| Formula | Theory | Remark | Segregation energy from its most stable site in bulk Ru (negative if bound) [eV] |
|---|---|---|---|
| Si diffusion along the (112̄3)[11̄00] symmetric tilt grain boundary in hcp Ru | PBEsol | the same calculation in r2SCAN missed its lab check | -1.06 |